DFT results

| compound | symmetry | system | theory | remark | result |
|---|---|---|---|---|---|
| InAl3P3Bi | P3m1 | - | HSE06 | - | calculated min. direct gap 0.326 eV |
| BaMg3La2 | P4/mmm | -3% uniaxial strain along [110] | PBEsol | - | mean density of states in a window of roughly ±0.2 eV centred on EF 0.924 states/eV per atom; strain energy 4.085 meV per atom; uniaxial stress (+ tensile, − compressive) -1.360 GPa |
| HfZr₂Rh | P4/mmm, tetragonal | - | PBEsol | without LO-TO splitting | highest optical phonon frequency at Γ 199 cm^-1 |
| Al₄TiGeO₁₀ | Amm2, orthorhombic | - | MACE-MPA-0 (machine-learned potential) | - | G_VRH 95.18 GPa; polycrystalline Young's modulus (Hill) 244.1 GPa; Voigt-Reuss-Hill Poisson ratio ν_VRH 0.282; polycrystalline longitudinal sound velocity 8.964 km/s; transverse acoustic velocity vT in polycrystalline form 4.939 km/s; elastic Debye temperature θD 752.4 K |
| RbLaPbF₆ | P3, trigonal | - | SevenNet-0 (machine-learned potential) | - | E_form -3.24 eV per atom |
| zinc-blende BeS | F-43m | +3% biaxial strain in the (001) plane | PBEsol on HSE06 bands+SOC | - | 300 K electron mobility averaged over x, y and z 448.9 cm2/V·s; average electron mobility in the strained plane at 300 K 551.1 cm2/V·s; electron mobility μe normal to the strain plane at 300 K 244.4 cm2/V·s; hole mobility μh at 300 K (averaged over directions) 221.0 cm2/V·s; mean mobility of holes parallel to the strained plane at 300 K 206.3 cm2/V·s; hole drift mobility perpendicular to the plane of strain (T = 300 K) 250.3 cm2/V·s |
| Cs₃KRb₂Au₃I₃ | Cm, monoclinic | - | r2SCAN | - | E_form -1.06 eV per atom |
| TiMoSiGe | Pmm2, orthorhombic | - | PBEsol | - | intrinsic resistivity at 300 K 20.0 μΩ cm |
| CsLuSTe | R3m, rhombohedral | at the lattice parameters of CsLaSTe | PBEsol | without LO-TO splitting | highest optical phonon frequency at Γ 184 cm^-1 |
| AuCu₂Sn | I4̄m2, tetragonal | - | r2SCAN | - | intrinsic resistivity at 300 K 12.1 μΩ cm |
| LiYC | F4̄3m, cubic | - | PET-OMAD-S+D3(BJ) (machine-learned potential) | - | average volume per atom 14.4 Å3/atom |
| Ga₂Al₂N₃As | Cmm2, orthorhombic | - | PBEsol | - | average volume per atom 13.4 Å3/atom |
| Ti₅Pb | Cmmm, orthorhombic | - | PBEsol | without LO-TO splitting | highest optical phonon frequency at Γ 276 cm^-1 |
| Zr₂CoRh | P4/mmm, tetragonal | - | r2SCAN | - | crystallographic density Dx 8.351 g cm⁻³; average distance from each atom to its closest neighbor 2.801 Å; a-axis lattice constant 3.258 Å; unit-cell edge length c 6.449 Å; ⟨dNN⟩ (Co site, 8-fold coordination) 2.791 Å |
| ordered Si₀.₅Sn₀.₅ | R3̄m, rhombohedral | - | r2SCAN | without LO-TO splitting | highest optical phonon frequency at Γ 379 cm^-1 |
| Mo2SSeTe2 | Pm | - | r²SCAN+rVV10 | - | calculated bandgap energy 0.00 eV |
| BeCd3S2Te2 | Fmm2 | - | PBEsol | doubtful | direction-averaged optical dielectric constant 7.737; long-wavelength refractive index n∞ averaged over polarisation directions 2.782 |
| Sc₃S₂ | R3̄m, rhombohedral | uniaxial [0001] strain of +2.4% | WC | - | mean density of states in a window of roughly ±0.2 eV centred on EF 0.964 states/eV per atom |
| ordered GaP₀.₈Sb₀.₂ | Imm2, orthorhombic | - | LDA | - | E_form -0.34 eV per atom |
| TaPt | Cmcm, orthorhombic | (010) in-plane biaxial strain of +1.5% | HSE06 | - | lowest ω_opt(Γ) (< 0 if imaginary) 86.32 cm^-1 |
| ordered BaTe₀.₇₅S₀.₂₅ | Pm3̄m, cubic | - | r2SCAN | - | calculated bandgap energy 2.08 eV |
| Ag₃NbS₄ | P4̄3m, cubic | - | r2SCAN | - | electron effective mass 1.37 m₀ |
| ordered CsYS₁.₅Te₀.₅ | P3m1, trigonal | (0001) in-plane biaxial strain of -4.5% | r2SCAN | - | out-of-plane strain ε⊥ for the (0001) orientation 2.494 % |
| LuTiAl₆ | P6̄m2, hexagonal | - | PBEsol | - | lowest ω_opt(Γ) (< 0 if imaginary) 119.8 cm^-1; ρph(300 K) in the ab plane 38.98 μΩ cm; c-axis electron-phonon resistivity at 300 K 51.74 μΩ cm; λ 0.415; electronic mean free path ℓ at 300 K 4.820 nm |